| Formula | Case | Functional | Remark | Nuclear quadrupole interaction constant C_Q(¹¹⁵In) [MHz] | Electric field gradient asymmetry parameter |
|---|---|---|---|---|---|
| non-crystalline InGaZnO$_{4}$ formed by cooling at 270 kelvin per picosecond | In atom (bonded to 5 O; 3.86 Å from the defect) at an O vacancy (charge 0; the missing O was bonded to 2 In and 1 Ga; nearest metals Ga at 1.7 Å, In at 2.0 Å, In at 2.5 Å, Zn at 2.9 Å and In at 3.0 Å) | r2SCAN meta-GGA | such values missed their lab check, which had only other elements; a learned potential made the glass | 77 | 0.88 |